formula	space group	system	method	remark	result
amorphous Ga-Zn oxide (Ga:Zn = 2:1)	-	Ga atom (bonded to 4 O; 3.06 Å from the defect) at interstitial H (charge +1; as a hydroxyl; nearest metals Ga at 2.2 Å, Ga at 2.4 Å, Ga at 2.6 Å, Ga at 3.1 Å and Zn at 3.3 Å)	LAK on r²SCAN geometries	such values missed their lab check; a learned potential made the glass	quadrupole interaction constant C_Q of the ⁷¹Ga nucleus -15.3 MHz
hafnon (HfSiO4)	-	(F_O + Ti_Hf) complex, charge 0, spin 1/2, about Cs symmetry, nucleus: O with 1 Si at 1.62 Å, 1 Ti at 2.01 Å and 1 Hf at 2.21 Å, 2.01 Å from the atom with the most spin	HSE06	-	¹⁷O isotropic hyperfine coupling constant 6.20 MHz; electron–nuclear dipolar coupling constant T for ¹⁷O (A∥ = A_iso + 2T) -1.49 MHz; Voronoi spin population of the atom 0.014 electrons; PAW-sphere s spin population of the atom -0.001 electrons; local p-channel spin population (PAW-sphere projection) -0.001 electrons
the reaction MoO2Br2* → MoO2Br* + Br* on Si-terminated Mo3Si(110) precovered with 5.9 I per nm²	-	1.35 nm² cell	rev-vdW-DF2	this method missed its lab check on clean surfaces' barriers; the barrier may be far too high, as the path may not begin at the reactant's lowest pose; the layer rearranges into a higher form than its reference, and a lower one may exist; only an estimate, as no saddle converged	apparent activation energy relative to the gas-phase reactant -0.33 eV; transition-state energy relative to that on the clean surface, both referenced to the gas phase 2.55 eV
baddeleyite (ZrO2)	-	(Nb_Zr + H_i) complex, charge -1, spin 1/2, about C1 symmetry, nucleus: O with 2 Zr at 2.03 to 2.14 Å and 1 Nb at 2.08 Å, 2.08 Å from the atom with the most spin	HSE06	-	¹⁷O isotropic hyperfine coupling constant 4.16 MHz; electron–nuclear dipolar coupling constant T for ¹⁷O (A∥ = A_iso + 2T) -3.54 MHz; electric quadrupole interaction constant eQV_zz/h of O-17 -1.15 MHz; nuclear quadrupole coupling asymmetry η 0.75; Voronoi spin population of the atom 0.037 electrons; PAW-sphere s spin population of the atom -0.001 electrons
amorphous mixed oxide of indium, gallium and zinc in the atomic proportions 3:2:1	-	O atom (bonded to 1 In, 1 Ga and 1 Zn; 3.86 Å from the defect) at interstitial H (charge -1; as a hydroxyl; nearest metals Ga at 2.3 Å, Ga at 2.6 Å, Zn at 2.6 Å, Ga at 2.7 Å and In at 2.9 Å)	HSE06 on r²SCAN geometries	such values missed their lab check; a learned potential made the glass; it may ionize in a larger cell; metals trap two of the electrons, and in HSE06 such forms are almost never as stable as charge +1	oxygen-17 quadrupolar coupling C_Q 5.82 MHz
4H-SiC	P6_3mc	(Be_Si + H_i) complex, in its lowest form at each charge	DD-r²SCAN	not checked against measurements	relaxation volume in charge state 0 3.1 Å^3; slope of the defect formation energy versus biaxial strain in the (001) plane (tensile positive) for charge state 0 8 meV/%; minimum ∂E_form/∂ε over orientations, uniaxial tension along [100] with lateral relaxation, charge state 0 -33 meV/%; maximum ∂E_form/∂ε over orientations, uniaxial tension along [100] with lateral relaxation, charge state 0 21 meV/%
hexagonal La2O3	-	C_O center, net spin 0 μB at charge +4 and 1 μB at charge +3, in a metastable form at charge +3	HISS	it has rearranged away from the named sites; one charge is never the lowest (negative U); such barriers missed their lab check, and real ones can be far lower	Marcus activation energy for electron capture by the defect in charge state +4 0.05 eV
a-InZnO (In:Zn = 2:1)	-	In atom (bonded to 5 O; 3.92 Å from the defect) at an O vacancy holding two H (charge +2; as one H on metal and a hydroxyl; the missing O was bonded to 4 In; nearest metals In at 1.9 Å, In at 2.4 Å, In at 2.5 Å, In at 2.9 Å and Zn at 3.5 Å)	r2SCAN	not checked against measurements; a learned potential made the glass; without the cell's charged background, about 0.2 eV higher per unit of positive charge; with the core hole its sign may differ	ΔE_B(In 1s, initial state) with respect to the pristine-film In average -0.11 eV; initial-state In 1s core-level shift (CLS) from the same atom's binding energy in the pristine structure 0.19 eV
SiH2I2* → SiHI2* + H* on Si-terminated NbSi2(10-12) with 13.7 Si/nm² preadsorbed	-	1.53 nm² cell	harmonic transition-state theory on optB88-vdW//rev-vdW-DF2	the same calculation in rev-vdW-DF2 missed its lab check on clean surfaces' barriers; the layer has a lower arrangement that the search missed	log₁₀ of the forward rate constant k_f (s⁻¹) at 200 °C 6.8; log₁₀ of the forward rate constant k_f (s⁻¹) at 300 °C 7.8; log₁₀ of the forward rate constant k_f (s⁻¹) at 400 °C 8.4; log₁₀(k_−1/s⁻¹), reverse step, per site with θ = 1 for each reacting adsorbate, T = 300 °C 0.0; log10 of the reactive sticking probability at 300 °C -2.7
F-terminated m-HfO2(-111) (18.3 F nm⁻²)	-	F atom (bonded to Xe, and to Hf of the surface) of intact adsorbed XeF2, coverage 0.76 per nm²	r²SCAN ΔSCF on r²SCAN+rVV10 geometries	its lab check passed, but had no case like this; the surface is metastable, as it has a lower form; a bond of the surface opens	F 1s BE (vs. E_vac of the adsorbate-free surface, one-point calibration to experiment) 692.26 eV
Ti3SiC2	P6_3/mmc	Fe_Ti center, the lowest of the inequivalent sites	RPBE on r²SCAN geometries	-	μ(Fe) 1.87 μB
initially bare Mo(110), then modified (added N: 10.7 per nm²)	-	recoil ejection of N from the surface, kick along the outward normal to the N atom, which has 3 N-Mo bonds to the surface and lies 0.33 Å below the highest atom, 0.84 nm² cell at 0 K, one trajectory after a recoil of 10.2 eV	r²SCAN molecular dynamics	-	magnetization integrated over the atomic spheres of the N at 47.65 fs 1.71 μB; magnetization integrated over the atomic spheres of the N at 61.56 fs 1.84 μB
β-Si3N4(0001) with 6.0 NH2 and 6.0 NH per nm²	-	band of the rock of CH3 bonded to N (mixed with the N-C stretch of CH2 bonded to C and N; rock of CH3 bonded to C; the higher in wavenumber of 2 such; one mode per cell) at the reacting site after the step N-Hf(NH2)(NEtMe)2* + NH3 → N-Hf(NH2)2(NEtMe)* + HNEtMe (earlier: Hf(NEtMe)4 binds at N-H and loses NEtMe as HNEtMe, then NH3 replaces the grafted group's NEtMe with NH2, releasing HNEtMe), 1.5 nm² cell	PBEsol	such values missed their lab check in r2SCAN+rVV10; the product may have lower forms	harmonic wavenumber 1210 cm^-1
w-AlN	-	(S_N + Zn_Al) complex, charge +1, spin 1/2, about Cs symmetry, nucleus: Al with 4 N at 1.87 to 1.91 Å, 1.91 Å from the atom with the most spin, mean of 2 alike	DD-PBE0 on HSE06 geometries	the isotropic part lacks core polarization	a_iso(²⁷Al) -24.5 MHz; axial part b of the aluminum-27 hyperfine interaction (A∥ = A_iso + 2b) 1.14 MHz
amorphous In-Ga-Zn oxide (In:Ga:Zn = 4:1:1)	-	Zn atom (bonded to 4 O at 1.86 to 2.06 Å), defect-free, quenched sample 7	HSE06 on r²SCAN geometries	such values missed their lab check; a learned potential made the glass	zinc-67 quadrupolar coupling C_Q -24.0 MHz
ordered Hf0.5Zr0.5O2	Pc	(Sc_Hf + H_i) complex, polar orthorhombic phase, Hf and Zr in alternate (001) planes, charge -1, spin 1/2, about C1 symmetry, nucleus: Zr with 7 O at 2.04 to 2.29 Å, 3.55 Å from the atom with the most spin	DD-PBE0 on HSE06 geometries	hardly checked against measurements for such a metal; this charge is never the stable one; much of the isotropic part may be the PAW potential's error; the isotropic part is numerically unsure by about 3 MHz; the orbital term is left out, and may be large; the isotropic part lacks core polarization	isotropic ⁹¹Zr HFCC -10.3 MHz